DFT results

## Ti₂GaC (R3m, #160), [11̄00] axis strained uniaxially by +2%
DFT-PBEsol results
average volume per atom: 14 A^3/atom